Calculated properties

compound  space group  case  method  remark  result  observed
ordered AlSb0.25As0.75  P-43m  -  rSCAN  -  elastic constant C44 52.89 GPa; Poisson's ratio (Hill average) 0.252; Vickers hardness (empirical estimate) 6.240 GPa; longitudinal speed of sound in a polycrystal 5.683 km/s; transverse speed of sound in a polycrystal 3.272 km/s; elastic Debye temperature 372.8 K  -
fluorite-type PtSn2  -  -  PBEsol  -  elastic constant C44 23.18 GPa; Poisson's ratio (Hill average) 0.386; longitudinal speed of sound in a polycrystal 3.655 km/s; transverse speed of sound in a polycrystal 1.574 km/s; elastic Debye temperature 187.9 K  -
Ge2SbGaSe5  P3m1  -  HSE06  -  calculated smallest direct gap 0.587 eV  -
LiNbWO6  R3  -  PBE  -  calculated smallest direct gap 2.837 eV  -
Nb3VC3Si  P3m1  uniaxial [1-100] strain of -2%  r2SCAN  -  lattice constant a 3.092 Å; lattice constant c 22.72 Å; density 6.870 g/cm³; mean distance to the nearest neighbour 2.206 Å; shortest distance from C to its first shell of neighbours 2.024 Å; longest distance from C to its first shell of neighbours 2.249 Å  -
InAlAsBi  P3m1  -  PBE  -  density 5.640 g/cm³; mean distance to the nearest neighbour 2.614 Å; lattice constant a 4.452 Å; lattice constant c 7.301 Å; mean distance from the Bi site to its 4 nearest neighbours 2.801 Å  -
AlB3N4  Imm2  -  LDA  doubtful: it includes the strain energy of another functional's geometry  energy of formation -1.09 eV per atom  -
CuCrO2  C2/m  -  PBEsol  -  calculated band gap 1.17 eV  CuCrO2 (R-3m): band gap 3.2 eV
Co2Pd  Cmcm  ferromagnetic  PBE  -  density of states within about 0.2 eV of the Fermi level 0.879 states/eV per atom; spin polarisation near the Fermi level -68.42 %; largest spin moment on one atom 1.816 μB  -
TiSiO4  Cmmm  -  r2SCAN  -  density 4.249 g/cm³; mean distance to the nearest neighbour 1.822 Å; lattice constant a 6.223 Å; lattice constant b 6.292 Å; lattice constant c 2.794 Å; mean distance from the Ti site to its 6 nearest neighbours 1.943 Å  -
PbZnSe2  R3m  on the lattice of PbCdSe2  rev-vdW-DF2  -  hole mass (harmonic mean over directions) 0.872 m_e  -
MgCd2SSe2  Imm2  -  AM05  -  volume 26.5 Å³ per atom  -
K2SnCl6  P2_1/c  -  PBEsol  doubtful  hole mass (harmonic mean over directions) 2.728 m_e  -
Mn2Sb2Fe2O9  P2_1/c  -  PBE+U  -  largest spin moment on one atom 4.200 μB  -
NiPt  R-3m  -  EAM (force field)  -  volume 12.7 Å³ per atom  -
Bi2SbGaTe6  Cm  ε_biax = +1.5% in the (100) plane  rev-vdW-DF2  -  energy relative to the unstrained cell 2.371 meV/atom; mean in-plane stress, positive in tension 0.781 GPa  -
EuAu4As4P2  C2/c  -  PBE+U  -  lattice constant a 8.905 Å; lattice constant b 8.651 Å; lattice constant c 12.52 Å; β of the conventional cell 91.60 °  -
stannite-type Cu2HgSiTe4  -  -  r2SCAN  -  lattice constant a 6.152 Å; lattice constant c 11.85 Å; density 6.415 g/cm³; mean distance to the nearest neighbour 2.597 Å  a = 6.092, c = 11.831 Å (stannite, 300 K), density 6.551 g/cm³ (stannite, 300 K, X-ray)
ordered Sn0.5Ge0.5O2  Cmmm  [010]–[001] shear strain: +0.75%  PBE0@PBE  -  calculated smallest direct gap 3.071 eV  -
MnFePdCo  P4mm  -  RPBE  -  volume 13.6 Å³ per atom  -
Hf3Si3N8  C2  -  PBE  -  calculated band gap 1.92 eV  -
WMoSeS2Te  -  sheet  LDA  doubtful  ionization potential 6.17 eV  -
Fe3CoPd2  P3m1  -  PBE  -  net moment 1.71 μB per atom  -
MgPtO2  R-3m  -  PET-OMat-S (machine-learned potential)  -  lowest optical phonon at the zone centre (negative if imaginary) 147.1 cm⁻¹  -